crystal & symmetry & case & functional & surface energy γ [J/m^2] \\
\hline
Y3ZrN4 & No. 65 & (2 0 1) face & r2SCAN+rVV10 & 1.44 \\